- tetragonal Cu2 La1 V2 (space group #139): DFT (r2SCAN) formation energy from the elements 0.16 eV per atom
- vacancy-ordered double perovskite Cs2SnBr6 (space group #225): hybrid DFT (HSE06) theoretical E_g^dir 2.36 eV